First-principles data

Within RPBE on rescaled r2SCAN geometries, a free-standing (100) nanofilm (thickness 1.73 nm) of Ir (iridium) (Fm-3m, No. 225) (conduction along [011] at 300 K, 9 atomic planes thick) (remark: not checked against measurements) is found to have a ballistic conductance per unit width at E − EF = -0.2 eV of 35.9 G₀/nm, a ballistic conductance per unit width at E − EF = -0.1 eV of 34.2 G₀/nm, a ballistic conductance per unit width at E − EF = +0.1 eV of 38.2 G₀/nm and a ballistic conductance per unit width at E − EF = +0.2 eV of 39.0 G₀/nm.
A free-standing (110) nanofilm (thickness 0.63 nm) of RhAl (rhodium aluminide) (Pm-3m, No. 221) (3-atomic-layer slab, ordered N adsorption on the top side at a coverage of 8 × 10¹⁴ atoms/cm², conduction along [001] at 300 K) was studied in r²SCAN (remark: not checked against measurements; magnetic here, unlike the bulk, perhaps spuriously; functionals differ widely on its moments; the adsorbed layer is unstable against desorbing as molecules), where its G_ball/W equals 6.32 G₀/nm, its ballistic conductance per unit area equals 0.775 ×10¹⁵ S/m², its ballistic conductance per unit area relative to bulk equals 1.65, its fraction of bulk conductivity at the same constant scattering time equals 1.15, its majority-spin ballistic conductance fraction G_maj/(G_maj + G_min) equals 50 % and its ballistic conductance ratio G/G_clean (same crystallographic direction) equals 0.934.
Within RPBE on rescaled r2SCAN geometries, a free-standing 1.18 nm thick (111) film of Al3Sc (Pm-3m) (5 atomic layers, with 3.5 Cl atoms/nm² adsorbed in an ordered layer on the top face, 300 K, current along [1-21]) (remark: not checked against measurements) is found to have a ballistic conductance per unit width at E − EF = -0.2 eV of 5.54 G₀/nm, a ballistic conductance per unit width at E − EF = -0.1 eV of 4.04 G₀/nm, a ballistic conductance per unit width at E − EF = +0.1 eV of 4.27 G₀/nm and a ballistic conductance per unit width at E − EF = +0.2 eV of 4.84 G₀/nm.
Within RPBE on rescaled r2SCAN geometries, a free-standing (100) nanofilm (thickness 0.71 nm) of CoSi2 (cobalt disilicide) (Fm-3m, No. 225) (5-atomic-layer slab, Si termination on both surfaces, ordered Cl overlayer adsorbed on the upper one at a coverage of 7.1 atoms/nm², 300 K, current ∥ [011]) (remark: not checked against measurements) is found to have a G_ball/W of 7.04 G₀/nm, a ballistic conductance per unit area of 0.760 ×10¹⁵ S/m², a ballistic conductance per unit area relative to bulk of 0.970, a fraction of bulk conductivity at the same constant scattering time of 0.808 and a ballistic conductance ratio G/G_clean (same crystallographic direction) of 1.14.
A free-standing (110) nanofilm (thickness 1.21 nm) of NiAl (nickel monoaluminide) (Pm-3m, No. 221) (conduction along [1-10] at 300 K, 6 atomic planes thick) was studied in PBEsol on rescaled r2SCAN geometries (remark: not checked against measurements), where its ballistic conductance per unit width at E − EF = -0.2 eV equals 15.9 G₀/nm, its ballistic conductance per unit width at E − EF = -0.1 eV equals 14.7 G₀/nm, its ballistic conductance per unit width at E − EF = +0.1 eV equals 14.2 G₀/nm and its ballistic conductance per unit width at E − EF = +0.2 eV equals 14.5 G₀/nm.
A free-standing (110) nanofilm (thickness 0.64 nm) of IrAl (Pm-3m, No. 221) (3-atomic-layer slab, ordered F adsorption on the top side at a coverage of 7.9 × 10¹⁴ atoms/cm², conduction along [1-10] at 300 K) was studied in RPBE on rescaled r2SCAN geometries (remark: not checked against measurements), where its ballistic conductance per unit width at E − EF = -0.2 eV equals 4.74 G₀/nm, its ballistic conductance per unit width at E − EF = -0.1 eV equals 4.36 G₀/nm, its ballistic conductance per unit width at E − EF = +0.1 eV equals 2.92 G₀/nm and its ballistic conductance per unit width at E − EF = +0.2 eV equals 2.74 G₀/nm.
A free-standing (110) nanofilm (thickness 0.84 nm) of RuAl (ruthenium monoaluminide) (Pm-3m, No. 221) (conduction along [001] at 300 K, 4 atomic planes thick) was studied in PBEsol + non-self-consistent spin-orbit coupling on rescaled r2SCAN geometries (remark: not checked against measurements; functionals differ widely on its moments), where its ballistic conductance per unit width at E − EF = -0.2 eV equals 11.3 G₀/nm, its ballistic conductance per unit width at E − EF = -0.1 eV equals 11.5 G₀/nm, its ballistic conductance per unit width at E − EF = +0.1 eV equals 12.0 G₀/nm and its ballistic conductance per unit width at E − EF = +0.2 eV equals 11.5 G₀/nm.
Within PBEsol on rescaled r2SCAN geometries, a free-standing (111) nanofilm (thickness 1.1 nm) of Rh (elemental rhodium) (Fm-3m, No. 225) (5-atomic-layer slab, ordered H adsorption on the top side at a coverage of 8 × 10¹⁴ atoms/cm², conduction along [10-1] at 300 K) (remark: not checked against measurements; functionals differ widely on its moments) is found to have a G_ball/W of 23.9 G₀/nm, a ballistic conductance per unit area of 1.70 ×10¹⁵ S/m², a ballistic conductance per unit area relative to bulk of 0.730, a fraction of bulk conductivity at the same constant scattering time of 0.546 and a ballistic conductance ratio G/G_clean (same crystallographic direction) of 0.889.
A free-standing 0.8 nm thick (0001) film of MoP (P-6m2) (5 atomic layers, both faces Mo-terminated, with 5.5 Cl atoms/nm² adsorbed in an ordered layer on the top face, 300 K, current along [1-100]) was studied in r²SCAN (remark: not checked against measurements; the adsorbed atoms are so close that they probably repel and overlap), where its ballistic conductance per unit width at E − EF = -0.2 eV equals 8.63 G₀/nm, its ballistic conductance per unit width at E − EF = -0.1 eV equals 7.64 G₀/nm, its ballistic conductance per unit width at E − EF = +0.1 eV equals 5.48 G₀/nm and its ballistic conductance per unit width at E − EF = +0.2 eV equals 5.72 G₀/nm.
A free-standing 1.35 nm thick (11-20) film of Ru (P63/mmc) (10 atomic layers, 300 K, current along [0001]) was studied in r²SCAN (remark: not checked against measurements; magnetic here, unlike the bulk, perhaps spuriously; functionals differ widely on its moments), where its G_ball/W equals 17.7 G₀/nm, its ballistic conductance per unit area equals 1.01 ×10¹⁵ S/m², its ballistic conductance per unit area relative to bulk equals 0.604, its fraction of bulk conductivity at the same constant scattering time equals 0.346 and its majority-spin ballistic conductance fraction G_maj/(G_maj + G_min) equals 49 %.
Within PBEsol on rescaled r2SCAN geometries, a free-standing (110) nanofilm (thickness 1.14 nm) of WSi2 (tungsten silicide) (I4/mmm, No. 139) (conduction along [1-10] at 300 K, 5 atomic planes thick) (remark: not checked against measurements) is found to have a ballistic conductance per unit width at E − EF = -0.2 eV of 8.27 G₀/nm, a ballistic conductance per unit width at E − EF = -0.1 eV of 7.51 G₀/nm, a ballistic conductance per unit width at E − EF = +0.1 eV of 8.16 G₀/nm and a ballistic conductance per unit width at E − EF = +0.2 eV of 8.10 G₀/nm.
A free-standing 1.43 nm thick (100) film of Cu (Fm-3m) (8 atomic layers, 300 K, current along [011]) was studied in RPBE on rescaled r2SCAN geometries (remark: not checked against measurements), where its ballistic conductance per unit width at E − EF = -0.2 eV equals 20.3 G₀/nm, its ballistic conductance per unit width at E − EF = -0.1 eV equals 20.2 G₀/nm, its ballistic conductance per unit width at E − EF = +0.1 eV equals 20.9 G₀/nm and its ballistic conductance per unit width at E − EF = +0.2 eV equals 21.2 G₀/nm.
A free-standing (110) nanofilm (thickness 0.71 nm) of Al (aluminium) (Fm-3m, No. 225) (conduction along [1-10] at 300 K, 5 atomic planes thick) was studied in PBEsol on rescaled r2SCAN geometries (remark: not checked against measurements), where its ballistic conductance per unit width at E − EF = -0.2 eV equals 12.1 G₀/nm, its ballistic conductance per unit width at E − EF = -0.1 eV equals 12.1 G₀/nm, its ballistic conductance per unit width at E − EF = +0.1 eV equals 12.9 G₀/nm and its ballistic conductance per unit width at E − EF = +0.2 eV equals 13.5 G₀/nm.
A free-standing (11-20) nanofilm (thickness 0.73 nm) of WC (tungsten monocarbide) (P-6m2, No. 187) (conduction along [1-100] at 300 K, 5 atomic planes thick) was studied in PBEsol on rescaled r2SCAN geometries (remark: not checked against measurements; functionals differ widely on its moments), where its G_ball/W equals 3.04 G₀/nm, its ballistic conductance per unit area equals 0.325 ×10¹⁵ S/m², its ballistic conductance per unit area relative to bulk equals 1.07 and its fraction of bulk conductivity at the same constant scattering time equals 0.586.
A free-standing (100) nanofilm (thickness 3.94 nm) of Mo (molybdenum) (Im-3m, No. 229) (conduction along [011] at 300 K, 25 atomic planes thick) was studied in PBEsol + non-self-consistent spin-orbit coupling on rescaled r2SCAN geometries (remark: not checked against measurements), where its G_ball/W equals 40.8 G₀/nm, its ballistic conductance per unit area equals 0.808 ×10¹⁵ S/m², its ballistic conductance per unit area relative to bulk equals 0.661 and its fraction of bulk conductivity at the same constant scattering time equals 0.427.
A free-standing (001) nanofilm (thickness 1.18 nm) of NbAs (niobium monoarsenide) (I41md, No. 109) (asymmetric slab of 8 atomic layers, ordered H adlayer (8.3 atoms/nm²) on the Nb-terminated top surface, 300 K, transport along the lower-conductivity in-plane <100> direction) was studied in r²SCAN (remark: not checked against measurements; magnetic here, unlike the bulk, perhaps spuriously; functionals differ widely on its moments), where its G_ball/W equals 3.44 G₀/nm, its ballistic conductance per unit area equals 0.226 ×10¹⁵ S/m², its ballistic conductance per unit area relative to bulk equals 4.49, its fraction of bulk conductivity at the same constant scattering time equals 2.80, its majority-spin ballistic conductance fraction G_maj/(G_maj + G_min) equals 46 % and its ballistic conductance ratio G/G_clean (same crystallographic direction) equals 0.904.